Within r²SCAN+U, a neutral oxygen vacancy defect (VO) in NaCa₂Mn₂(AsO₄)₃ (I4₁/acd) (O-rich limit) is found to have a formation energy of 2.9 eV.

NaLiTlMgSbSe4 (R3m) was studied in r2SCAN, where its heat of formation equals -0.9 eV/atom.

Within r2SCAN, D03 Fe₃Si is found to have a net spin moment of 1.6 μB per atom. In experiments on it, the saturation moment per atom is 1.27 μB (D0_3, 6.5 K, bulk, prepared at 800 C).

Hf₂VCrC₃ (Cm) was studied in r2SCAN, where its crystal density equals 9.80 g/cm^3, its energy above the convex hull of competing phases equals 93 meV atom⁻¹, its cohesive energy equals 6.95 eV/atom and its DOS at the Fermi level equals 0.28 per eV per atom.